PET-OMat-S (machine-learned potential) gives ordered Ga$_{0.25}$In$_{0.75}$P$_{0.75}$Sb$_{0.25}$ (Cm, #8) a lowest zone-centre optic mode frequency (negative when imaginary) of 34.99 cm⁻¹.
PET-OMAD-S+D3(BJ) (machine-learned potential) gives InGa$_{2}$Al$_{3}$As$_{6}$ (P3m1, #156) ((0001) plane strained biaxially by +1.5%) a lowest zone-centre optic mode frequency (negative when imaginary) of 31.76 cm⁻¹.
SevenNet-0 (machine-learned potential) predicts that CaO$_{3}$ (Aea2, #41) ((001) plane strained biaxially by +1%) has an E$_{strain}$ of 0.741 meV/atom and a mean biaxial stress (tension positive) of 0.913 GPa.
LDA+SOC gives SrLaCuIn (F-43m) a D(E) averaged from about 0.2 eV below to about 0.2 eV above E$_{F}$ of 0.781 states/eV per atom and an average Fermi velocity of 3.861 10⁵ m/s.